- amorphous Hf76Y18La6 oxide: r2SCAN+rVV10 (remark: a learned potential made the glass) site-averaged Hf Born charge 4.96 e, site-averaged La Born charge 4.32 e, site-averaged O Born charge -2.52 e, site-averaged Y Born charge 3.94 e
- (HfO₂)₀.₇₀₁(La₂O₃)₀.₂₉₉ glass: r2SCAN+rVV10 (remark: a learned potential made the glass) site-averaged Hf Born charge 4.83 e, site-averaged La Born charge 4.20 e, site-averaged O Born charge -2.56 e
- Si₆₆H₃₄ glass (2.218 g/cm3): r2SCAN+rVV10 (remark: a learned potential made the glass) site-averaged H Born charge -0.68 e, site-averaged Si Born charge 0.35 e
- (Ta₂O₅)₀.₄₉₁(Nb₂O₅)₀.₃₂₇(SiO₂)₀.₁₈₂ glass: r2SCAN+rVV10 (remark: a learned potential made the glass) site-averaged Nb Born charge 6.17 e, site-averaged O Born charge -2.44 e, site-averaged Si Born charge 4.00 e, site-averaged Ta Born charge 6.20 e
- Ga₂₆Sb₂₀Te₅₄ glass (at.%): r2SCAN+rVV10 (remark: a learned potential made the glass) site-averaged Ga Born charge 2.44 e, site-averaged Sb Born charge 1.92 e, site-averaged Te Born charge -1.91 e
- (TiO₂)₀.₈₁₇(Bi₂O₃)₀.₁₈₃ glass: r2SCAN+rVV10 (remark: a learned potential made the glass) site-averaged Bi Born charge 4.57 e, site-averaged O Born charge -2.71 e, site-averaged Ti Born charge 5.18 e
- amorphous Al29Ti27Zr25La19 oxide: r2SCAN+rVV10 (remark: a learned potential made the glass) site-averaged Al Born charge 2.97 e, site-averaged La Born charge 4.27 e, site-averaged O Born charge -2.37 e, site-averaged Ti Born charge 4.55 e, site-averaged Zr Born charge 5.09 e
- (Ta₂O₅)₀.₄₀₁(HfO₂)₀.₃₉₄(ZrO₂)₀.₁₄₆(Nb₂O₅)₀.₀₅₈ glass: r2SCAN+rVV10 (remark: a learned potential made the glass) site-averaged Hf Born charge 5.26 e, site-averaged Nb Born charge 6.35 e, site-averaged O Born charge -2.46 e, site-averaged Ta Born charge 5.91 e, site-averaged Zr Born charge 5.36 e